Rh$_\text{Ga}$ in hexagonal GaN (charge 0, spin 1, about C3v symmetry, nucleus: N with 3 Ga at 1.96 Å and 1 Rh at 1.99 Å, 1.99 Å from the atom with the most spin) was studied in r²SCAN on HSE06 geometries, where its e²Qq/h (¹⁴N) equals 2.23 MHz and its Voronoi atomic spin population ρ equals 0.012 electrons.